First-principles data

Task: estimate the HSE06 (partly with r²SCAN force constants) + T-matrix and Boltzmann transport result for O on N's site in β-Si3N4 (space group P63/m) (2c (on the threefold axis) N site, charge +1, no free-carrier scattering, 1e20 defects/cm³, averaged over directions) (remark: the same calculation in r2SCAN missed its lab check on dopants that give free carriers; the defect's scattering is probably a little low; this method makes the pure crystal's conductivity far too high; a defect's relative effect may be much too large).
Answer: reduction of the lattice thermal conductivity at 300 K 8.8 %